Simulation summary

Cd0.5625Mg0.4375Se0.75Te0.25/CdSe on CdSe0.8125Te0.1875(110)
functional: HSE06 + spin-orbit coupling
ΔE_c (CdSe relative to Cd0.5625Mg0.4375Se0.75Te0.25): -0.582 eV
ΔE_v (Cd0.5625Mg0.4375Se0.75Te0.25 relative to CdSe): 0.019 eV
computed bandgap of Cd0.5625Mg0.4375Se0.75Te0.25: 1.869 eV
computed bandgap of CdSe: 1.306 eV

potassium tantalate/lead titanate heterojunction, coherently strained to (001)-oriented KTaO3
functional: a dielectric-dependent hybrid + spin-orbit coupling
remark: this method failed a lab check: barrier for electrons
ΔE_c (PbTiO3 relative to KTaO3): -0.220 eV

InAlP (In fraction 0.125)/GaAsP (P fraction 0.375) heterojunction, coherently strained to (001)-oriented Al0.5625Ga0.4375P
functional: HSE06 + spin-orbit coupling
ΔE_c (GaAs0.625P0.375 relative to In0.125Al0.875P): 0.529 eV
ΔE_v (In0.125Al0.875P relative to GaAs0.625P0.375): -0.899 eV
computed bandgap of In0.125Al0.875P: 2.121 eV
computed bandgap of GaAs0.625P0.375: 1.750 eV

strontium zirconate/Ba0.5Pb0.5SnO3 heterojunction, coherently strained to (001)-oriented SrZrO3
functional: a dielectric-dependent hybrid + spin-orbit coupling
remark: this method failed a lab check: barrier for electrons
ΔE_c (Ba0.5Pb0.5SnO3 relative to SrZrO3): -2.542 eV

In0.875Al0.125As0.5625P0.4375/In0.5625Ga0.4375As on InP(001)
functional: HSE06 + spin-orbit coupling
ΔE_c (In0.5625Ga0.4375As relative to In0.875Al0.125As0.5625P0.4375): -0.233 eV
ΔE_v (In0.875Al0.125As0.5625P0.4375 relative to In0.5625Ga0.4375As): -0.202 eV
computed bandgap of In0.875Al0.125As0.5625P0.4375: 1.036 eV
computed bandgap of In0.5625Ga0.4375As: 0.601 eV

CdZnO (Cd fraction 0.25)/MgZnO (Mg fraction 0.1875) heterojunction, coherently strained to (0001)-oriented ZnO
functional: HSE06 + spin-orbit coupling
ΔE_c (Mg0.1875Zn0.8125O relative to Cd0.25Zn0.75O): 0.791 eV
computed bandgap of Cd0.25Zn0.75O: 1.862 eV
computed bandgap of Mg0.1875Zn0.8125O: 2.857 eV

Hg0.375Cd0.625S/ZnS0.25Se0.0625Te0.6875 on InP(001)
functional: HSE06 + spin-orbit coupling
ΔE_c (ZnS0.25Se0.0625Te0.6875 relative to Hg0.375Cd0.625S): 1.316 eV
ΔE_v (Hg0.375Cd0.625S relative to ZnS0.25Se0.0625Te0.6875): -0.851 eV
computed bandgap of Hg0.375Cd0.625S: 1.370 eV
computed bandgap of ZnS0.25Se0.0625Te0.6875: 1.835 eV

MgS/ZnS0.75Te0.25 on ZnS0.75Te0.25(001)
functional: HSE06 + spin-orbit coupling
ΔE_c (ZnS0.75Te0.25 relative to MgS): -0.448 eV
ΔE_v (MgS relative to ZnS0.75Te0.25): -1.834 eV
computed bandgap of MgS: 4.556 eV
computed bandgap of ZnS0.75Te0.25: 2.274 eV

CdMgSe (Cd fraction 0.5625)/magnesium selenide heterojunction, coherently strained to (001)-oriented MgSe
functional: HSE06 + spin-orbit coupling
ΔE_c (MgSe relative to Cd0.5625Mg0.4375Se): 0.785 eV
ΔE_v (Cd0.5625Mg0.4375Se relative to MgSe): 0.539 eV
computed bandgap of Cd0.5625Mg0.4375Se: 2.200 eV
computed bandgap of MgSe: 3.524 eV

SrHf0.5Ti0.5O3/lanthanum scandate heterojunction, coherently strained to (001)-oriented NdScO3
functional: a dielectric-dependent hybrid + spin-orbit coupling
remark: this method failed a lab check: barrier for electrons
ΔE_c (LaScO3 relative to SrHf0.5Ti0.5O3): 1.611 eV

InAlP (In fraction 0.5625)/aluminum arsenide heterojunction, coherently strained to (001)-oriented GaAs
functional: HSE06 + spin-orbit coupling
ΔE_c (AlAs relative to In0.5625Al0.4375P): -0.093 eV
ΔE_v (In0.5625Al0.4375P relative to AlAs): -0.139 eV
computed bandgap of In0.5625Al0.4375P: 2.203 eV
computed bandgap of AlAs: 1.971 eV

Al0.75Ga0.25N/Al0.625Ga0.375N on AlN(0001)
functional: HSE06 + spin-orbit coupling
ΔE_c (Al0.625Ga0.375N relative to Al0.75Ga0.25N): -0.185 eV
computed bandgap of Al0.75Ga0.25N: 5.042 eV
computed bandgap of Al0.625Ga0.375N: 4.692 eV

β-Al0.25In0.25Ga1.5O3/β-(Al0.25Ga0.75)2O3 heterojunction, coherently strained to (−201)-oriented β-(Al0.25Ga0.75)2O3
functional: a dielectric-dependent hybrid + spin-orbit coupling
ΔE_c (β-(Al0.25Ga0.75)2O3 relative to β-Al0.25In0.25Ga1.5O3): 0.296 eV
computed bandgap of β-Al0.25In0.25Ga1.5O3: 5.115 eV
computed bandgap of β-(Al0.25Ga0.75)2O3: 5.554 eV

β-Al0.75In0.5Ga0.75O3/β-Ga2O3 heterojunction, coherently strained to (−201)-oriented β-Ga2O3
functional: a dielectric-dependent hybrid + spin-orbit coupling
ΔE_c (β-Ga2O3 relative to β-Al0.75In0.5Ga0.75O3): -0.180 eV
computed bandgap of β-Al0.75In0.5Ga0.75O3: 4.969 eV
computed bandgap of β-Ga2O3: 5.050 eV

NaTa0.5Sb0.5O3/K0.5Ag0.5TaO3 heterojunction, coherently strained to (001)-oriented BiAl0.75Sc0.25O3
functional: a dielectric-dependent hybrid + spin-orbit coupling
remark: this method failed a lab check: barrier for electrons
ΔE_c (K0.5Ag0.5TaO3 relative to NaTa0.5Sb0.5O3): -1.089 eV

indium phosphide/ZnSeTe (Te fraction 0.5625) heterojunction, coherently strained to (110)-oriented InP
functional: HSE06 + spin-orbit coupling
remark: this method failed a lab check: barrier for electrons
ΔE_c (ZnSe0.4375Te0.5625 relative to InP): 0.612 eV

magnesium selenide/indium phosphide heterojunction, coherently strained to (110)-oriented AlP0.5Sb0.5
functional: HSE06 + spin-orbit coupling
remark: this method failed a lab check: barrier for electrons
ΔE_c (InP relative to MgSe): -0.697 eV

potassium tantalate/Ca0.5Pb0.5SnO3 heterojunction, coherently strained to (001)-oriented KTaO3
functional: a dielectric-dependent hybrid + spin-orbit coupling
remark: this method failed a lab check: barrier for electrons
ΔE_c (Ca0.5Pb0.5SnO3 relative to KTaO3): 0.386 eV

La0.5Bi0.5ScO3/BaZr0.5Ti0.5O3 heterojunction, coherently strained to (001)-oriented PrScO3
functional: a dielectric-dependent hybrid + spin-orbit coupling
remark: this method failed a lab check: barrier for electrons
ΔE_c (BaZr0.5Ti0.5O3 relative to La0.5Bi0.5ScO3): -0.660 eV

β-In0.25Ga1.75O3/β-AlIn0.25Ga0.75O3 on β-Ga2O3(−201)
functional: a dielectric-dependent hybrid + spin-orbit coupling
ΔE_c (β-AlIn0.25Ga0.75O3 relative to β-In0.25Ga1.75O3): 0.661 eV
computed bandgap of β-In0.25Ga1.75O3: 4.871 eV
computed bandgap of β-AlIn0.25Ga0.75O3: 5.746 eV

KTa0.5Sb0.5O3/Sr0.5Pb0.5Sn0.5Ge0.5O3 heterojunction, coherently strained to (001)-oriented SrTiO3
functional: a dielectric-dependent hybrid + spin-orbit coupling
remark: this method failed a lab check: barrier for electrons
ΔE_c (Sr0.5Pb0.5Sn0.5Ge0.5O3 relative to KTa0.5Sb0.5O3): -1.768 eV

Si0.1875Ge0.75Sn0.0625/germanium heterojunction, coherently strained to (001)-oriented Ge
functional: HSE06 + spin-orbit coupling
ΔE_c (Ge relative to Si0.1875Ge0.75Sn0.0625): -0.037 eV
ΔE_v (Si0.1875Ge0.75Sn0.0625 relative to Ge): -0.062 eV
computed bandgap of Si0.1875Ge0.75Sn0.0625: 0.815 eV
computed bandgap of Ge: 0.716 eV

In0.5625Al0.4375As0.9375Sb0.0625/In0.3125Al0.0625Ga0.625As heterojunction, coherently strained to (001)-oriented GaP0.3125Sb0.6875
functional: HSE06 + spin-orbit coupling
ΔE_c (In0.3125Al0.0625Ga0.625As relative to In0.5625Al0.4375As0.9375Sb0.0625): -0.299 eV
ΔE_v (In0.5625Al0.4375As0.9375Sb0.0625 relative to In0.3125Al0.0625Ga0.625As): -0.191 eV
computed bandgap of In0.5625Al0.4375As0.9375Sb0.0625: 1.168 eV
computed bandgap of In0.3125Al0.0625Ga0.625As: 0.678 eV

GaAs0.5Sb0.5/GaAs0.3125Sb0.6875 on InP(001)
functional: HSE06 + spin-orbit coupling
ΔE_c (GaAs0.3125Sb0.6875 relative to GaAs0.5Sb0.5): 0.112 eV
ΔE_v (GaAs0.5Sb0.5 relative to GaAs0.3125Sb0.6875): -0.202 eV
computed bandgap of GaAs0.5Sb0.5: 0.741 eV
computed bandgap of GaAs0.3125Sb0.6875: 0.652 eV